Simulation summary

GGA-PBEsol predicts that CoGa$_{2}$ (P4/mmm, tetragonal) (remark: without LO-TO splitting) has an ω$_{max}$(Γ) of 253 1/cm.